First-principles data

Within DFT (PBE), zinc-blende hafnium nitride is found to have a density of states within about 0.2 eV of the Fermi level of 0.319 states/eV per atom and a mean Fermi velocity of 7.451 10⁵ m/s.